{"formula": "alpha-cristobalite SiO2 (101) surface carrying 4.9 × 10¹⁴ single silanols/cm²", "case": "band of the Si-O stretch of OH bonded to Si (mixed with the bend of OH bonded to Si; motion of the slab's own bonds; the lower in wavenumber of 2 such; 2 modes per cell) at the reacting site before the step O-SiMe3* + SiH2(NEt2)2 → O-SiH2(NEt2)* + SiMe3(NEt2) (earlier: SiMe3(NMe2) binds at O-H and loses NMe2 as HNMe2), cell covering 1.6 square nanometres", "xc": "PBEsol", "remark": "not checked against measurements; rough, from few k-points", "infrared intensity (per cell, summed over both in-plane directions) [km/mol]": 300}
{"formula": "β-Si3N4(0001) (NH2: 6.0 nm⁻², NH: 6.0 nm⁻²)", "case": "band of the antisymmetric N-H stretch of NH2 bonded to Hf (3 modes per cell) at the reacting site before the step N-H* + N-Hf(NH2)3* → (N)2Hf(NH2)2* + NH3 (earlier: HfCl4 binds at N-H and loses Cl as HCl, then NH3 replaces the grafted group's Cl with NH2, releasing HCl (three times)), cell covering 1.5 square nanometres", "xc": "r2SCAN+rVV10", "remark": "not checked against measurements", "infrared intensity (per cell, field normal to the surface) [km/mol]": 0.1}
{"formula": "hydroxylated m-HfO2(-111) surface (OH coverage: 2.3 nm⁻² terminal, 2.3 nm⁻² bridging)", "case": "band of the rock of CH3 bonded to C (mixed with the twist of CH2 bonded to C and Ga; bend of OH bonded to Ga and Hf; 4 modes per cell) at the reacting site after the step O-H* + GaEt3 → O-GaEt2* + C2H6, cell covering 1.3 square nanometres", "xc": "rev-vdW-DF2", "remark": "not checked against measurements; the product may have lower forms", "infrared intensity (per cell, field normal to the surface) [km/mol]": 29}
{"formula": "bare (110)-oriented Mo", "case": "band of the in-plane vibration of H bonded to three Mo (mixed with the up-and-down vibration of H bonded to three Mo; 2 modes per cell) at the reacting site after the step Me* → CH2* + H* (earlier: Me is adsorbed alone), cell covering 1.1 square nanometres", "xc": "PBEsol", "remark": "not checked against measurements; the product may have lower forms", "infrared intensity (per cell, field normal to the surface) [km/mol]": 0.4}